DFT results

Formula; Symmetry; Functional; Computed direct gap Eg,dir [eV]
Al1 Ga1 S2; I4/mcm; LAK; 0.859